DFT results

When a Zn atom (bonded to 4 O; to 5 O without the defect; 2.35 Å from the defect) at an O vacancy (charge +2; the missing O was bonded to 5 Zn; nearest metals Zn at 2.3 Å, Zn at 2.3 Å, Zn at 2.4 Å, Zn at 2.6 Å and Zn at 2.7 Å) in amorphous Ga-Zn oxide (Ga:Zn = 1:5) is calculated with r²SCAN (remark: not checked against measurements; a learned potential made the glass; includes a lasting rearrangement of the glass; without the cell's charged background, about 0.2 eV higher per unit of positive charge; with the core hole its sign may differ), the initial-state Zn 1s core-level shift (CLS) from the mean Zn binding energy in the defect-free film is 0.21 eV and the defect-induced initial-state shift in the Zn 1s binding energy of the same atom is 0.48 eV.
When a Zn atom (bonded to 4 O; 3.77 Å from the defect) at an O vacancy with two H 4.1 and 4.2 Å away (charge 0; as two H on metals; the missing O was bonded to 4 In; the metals nearest to the vacant site are In at 2.3 Å, In at 2.6 Å, In at 2.6 Å, In at 2.8 Å and Zn at 3.0 Å) in a-In-Zn-O (cation ratio In:Zn = 1:2) is calculated with r²SCAN (remark: not checked against measurements; a learned potential made the glass; with the core hole its sign may differ), the initial-state Zn 1s core-level shift (CLS) from the mean Zn binding energy in the defect-free film is -0.32 eV and the defect-induced initial-state shift in the Zn 1s binding energy of the same atom is -0.02 eV.
When a Zn atom (bonded to 4 O; 3.46 Å from the defect) at an O vacancy (charge 0; the missing O was bonded to 3 Ga; nearest metals Ga at 1.5 Å, Ga at 1.6 Å, Ga at 2.6 Å, Ga at 3.5 Å and Zn at 3.5 Å) in a-InGaZnO (In:Ga:Zn = 1:4:1) is calculated with r²SCAN (remark: not checked against measurements; a learned potential made the glass; with the core hole its sign may differ), the initial-state Zn 1s core-level shift (CLS) from the mean Zn binding energy in the defect-free film is 0.78 eV and the defect-induced initial-state shift in the Zn 1s binding energy of the same atom is 0.07 eV.
When a Zn atom (with a share of the trapped electrons; neighbours O at 1.94, 1.95 and 2.20 Å; nearest metal In at 2.61 Å; 4.12 Å from the defect) at interstitial H (charge -1; as a hydroxyl; nearest metals Ga at 2.4 Å, In at 2.5 Å, Ga at 2.7 Å, Zn at 2.7 Å and In at 2.7 Å) in a-InGaZnO (In:Ga:Zn = 2:1:1) is calculated with r²SCAN (remark: not checked against measurements; a learned potential made the glass; metals trap two of the electrons, and in HSE06 such forms are almost never as stable as charge +1; includes a lasting rearrangement of the glass; without the cell's charged background, about 0.2 eV higher per unit of positive charge; with the core hole its sign may differ), the initial-state Zn 1s core-level shift (CLS) from the mean Zn binding energy in the defect-free film is 0.81 eV and the defect-induced initial-state shift in the Zn 1s binding energy of the same atom is 0.49 eV.
When a Zn atom (bonded to 4 O; 3.39 Å from the defect) at an O vacancy (charge +2; the missing O was bonded to 2 In and 2 Zn; nearest metals Zn at 2.1 Å, Zn at 2.2 Å, In at 2.3 Å, In at 2.8 Å and In at 3.3 Å) in a-In-Zn-O (cation ratio In:Zn = 1:1) is calculated with r²SCAN (remark: not checked against measurements; a learned potential made the glass; without the cell's charged background, about 0.2 eV higher per unit of positive charge; with the core hole its sign may differ), the initial-state Zn 1s core-level shift (CLS) from the mean Zn binding energy in the defect-free film is -0.10 eV and the defect-induced initial-state shift in the Zn 1s binding energy of the same atom is 0.02 eV.
When a Zn atom (bonded to 4 O; 2.46 Å from the defect) at interstitial H (charge +1; as a hydroxyl; nearest metals Zn at 2.5 Å, Ga at 2.6 Å, In at 2.6 Å, In at 2.7 Å and In at 2.7 Å) in a-InGaZnO (In:Ga:Zn = 2:3:1) is calculated with r²SCAN (remark: not checked against measurements; a learned potential made the glass; without the cell's charged background, about 0.2 eV higher per unit of positive charge; with the core hole its sign may differ), the initial-state Zn 1s core-level shift (CLS) from the mean Zn binding energy in the defect-free film is 0.35 eV and the defect-induced initial-state shift in the Zn 1s binding energy of the same atom is 0.14 eV.
We ran r²SCAN on a Zn atom (bonded to 5 O; 3.89 Å from the defect) at interstitial H (charge +1; as a hydroxyl; nearest metals Ga at 2.6 Å, In at 2.7 Å, In at 2.7 Å, Ga at 3.0 Å and Zn at 3.4 Å) in InGaZnO₄ with an amorphous structure (remark: not checked against measurements; a learned potential made the glass; includes a lasting rearrangement of the glass; without the cell's charged background, about 0.2 eV higher per unit of positive charge; with the core hole its sign may differ) and found that its initial-state Zn 1s core-level shift (CLS) from the mean Zn binding energy in the defect-free film is -0.19 eV and its defect-induced initial-state shift in the Zn 1s binding energy of the same atom is 0.00 eV.
We ran r²SCAN on a Zn atom (bonded to 4 O; 3.28 Å from the defect) at an O vacancy holding two H (charge +2; as one H on metal and a hydroxyl; the missing O was bonded to 1 Ga and 3 Zn; nearest metals Ga at 1.7 Å, Zn at 2.3 Å, Zn at 2.8 Å, Zn at 3.0 Å and Zn at 3.4 Å) in a-Ga-Zn-O (cation ratio Ga:Zn = 1:2) (remark: not checked against measurements; a learned potential made the glass; without the cell's charged background, about 0.2 eV higher per unit of positive charge; with the core hole its sign may differ) and found that its initial-state Zn 1s core-level shift (CLS) from the mean Zn binding energy in the defect-free film is 0.06 eV and its defect-induced initial-state shift in the Zn 1s binding energy of the same atom is -0.03 eV.
When a Zn atom (bonded to 4 O; 3.47 Å from the defect) at interstitial H (charge -1; as H on metal; nearest metals Zn at 1.7 Å, Zn at 1.7 Å, Zn at 2.9 Å, Zn at 3.1 Å and Zn at 3.2 Å) in a-In-Zn-O (cation ratio In:Zn = 1:5) is calculated with r²SCAN (remark: not checked against measurements; a learned potential made the glass; usually not the lowest form at this charge; without the cell's charged background, about 0.2 eV higher per unit of positive charge; with the core hole its sign may differ), the initial-state Zn 1s core-level shift (CLS) from the mean Zn binding energy in the defect-free film is 0.08 eV and the defect-induced initial-state shift in the Zn 1s binding energy of the same atom is 0.15 eV.
When a Zn atom (bonded to 4 O; 2.91 Å from the defect) at interstitial H (charge -1; as H on metal; nearest metals In at 1.9 Å, In at 2.0 Å, Zn at 2.9 Å, In at 3.1 Å and In at 3.1 Å) in a-In-Zn-O (cation ratio In:Zn = 2:1) is calculated with r²SCAN (remark: not checked against measurements; a learned potential made the glass; usually not the lowest form at this charge; without the cell's charged background, about 0.2 eV higher per unit of positive charge; with the core hole its sign may differ), the initial-state Zn 1s core-level shift (CLS) from the mean Zn binding energy in the defect-free film is -0.16 eV and the defect-induced initial-state shift in the Zn 1s binding energy of the same atom is -0.19 eV.
When a Zn atom (bonded to 3 O and 1 H; to 4 O without the defect; 1.51 Å from the defect) at an O vacancy holding one H (charge -1; as H on metal; the missing O was bonded to 2 In and 2 Zn; nearest metals Zn at 1.5 Å, In at 1.7 Å, Zn at 2.1 Å, In at 2.5 Å and In at 3.5 Å) in amorphous In-Ga-Zn oxide (In:Ga:Zn = 2:1:3) is calculated with r²SCAN (remark: not checked against measurements; a learned potential made the glass; it may ionize in a larger cell; metals trap two of the electrons, and in HSE06 such forms are almost never as stable as charge +1; without the cell's charged background, about 0.2 eV higher per unit of positive charge; with the core hole its sign may differ), the initial-state Zn 1s core-level shift (CLS) from the mean Zn binding energy in the defect-free film is 0.48 eV and the defect-induced initial-state shift in the Zn 1s binding energy of the same atom is 0.64 eV.
We ran r²SCAN on a Zn atom (neighbours O at 1.90, 1.97 and 2.05 Å; H at 1.65 Å; nearest metal Zn at 2.99 Å; 1.65 Å from the defect) at interstitial H (charge -1; as H on metal; nearest metals Zn at 1.6 Å, Zn at 1.8 Å, Ga at 2.8 Å, Zn at 2.9 Å and Zn at 2.9 Å) in amorphous Ga-Zn oxide (Ga:Zn = 1:1) (remark: not checked against measurements; a learned potential made the glass; usually not the lowest form at this charge; without the cell's charged background, about 0.2 eV higher per unit of positive charge; with the core hole its sign may differ) and found that its initial-state Zn 1s core-level shift (CLS) from the mean Zn binding energy in the defect-free film is -0.22 eV and its defect-induced initial-state shift in the Zn 1s binding energy of the same atom is -0.84 eV.
We ran r²SCAN on a Zn atom (bonded to 4 O; 2.78 Å from the defect) at an O vacancy with one H 3.8 Å away (charge -1; as H on metal; the missing O was bonded to 1 Ga and 2 Zn; the metals nearest to the vacant site are In at 1.6 Å, In at 1.8 Å, Zn at 1.9 Å, Zn at 3.5 Å and In at 3.6 Å) in a-InGaZnO (In:Ga:Zn = 5:1:3) (remark: not checked against measurements; a learned potential made the glass; it may ionize in a larger cell; metals trap two of the electrons, and in HSE06 such forms are almost never as stable as charge +1; without the cell's charged background, about 0.2 eV higher per unit of positive charge; with the core hole its sign may differ) and found that its initial-state Zn 1s core-level shift (CLS) from the mean Zn binding energy in the defect-free film is 0.42 eV and its defect-induced initial-state shift in the Zn 1s binding energy of the same atom is 0.02 eV.
When a Zn atom (bonded to 4 O; to 5 O without the defect; 2.91 Å from the defect) at interstitial H (charge -1; as H on metal; nearest metals In at 1.9 Å, In at 2.2 Å, Ga at 2.9 Å, Zn at 2.9 Å and In at 3.1 Å) in a-InGaZnO (In:Ga:Zn = 10:1:1) is calculated with r²SCAN (remark: not checked against measurements; a learned potential made the glass; usually not the lowest form at this charge; without the cell's charged background, about 0.2 eV higher per unit of positive charge; with the core hole its sign may differ), the initial-state Zn 1s core-level shift (CLS) from the mean Zn binding energy in the defect-free film is 0.52 eV and the defect-induced initial-state shift in the Zn 1s binding energy of the same atom is 0.39 eV.
When a Zn atom (bonded to 4 O; 3.11 Å from the defect) at an O vacancy holding one H (charge +1; as H on metal; the missing O was bonded to 2 In and 2 Zn; nearest metals In at 1.9 Å, Zn at 2.0 Å, Zn at 2.2 Å, In at 3.0 Å and Ga at 3.0 Å) in a-InGaZnO (In:Ga:Zn = 1:1:4) is calculated with r²SCAN (remark: not checked against measurements; a learned potential made the glass; without the cell's charged background, about 0.2 eV higher per unit of positive charge; with the core hole its sign may differ), the initial-state Zn 1s core-level shift (CLS) from the mean Zn binding energy in the defect-free film is 0.00 eV and the defect-induced initial-state shift in the Zn 1s binding energy of the same atom is 0.07 eV.
We ran r²SCAN on a Zn atom (bonded to 4 O; 2.47 Å from the defect) at interstitial H (charge +1; as a hydroxyl; nearest metals Zn at 2.5 Å, Zn at 2.5 Å, Zn at 2.6 Å, Ga at 3.1 Å and In at 3.6 Å) in amorphous In-Ga-Zn oxide (In:Ga:Zn = 1:3:6) (remark: not checked against measurements; a learned potential made the glass; includes a lasting rearrangement of the glass; without the cell's charged background, about 0.2 eV higher per unit of positive charge; with the core hole its sign may differ) and found that its initial-state Zn 1s core-level shift (CLS) from the mean Zn binding energy in the defect-free film is 0.68 eV and its defect-induced initial-state shift in the Zn 1s binding energy of the same atom is 0.42 eV.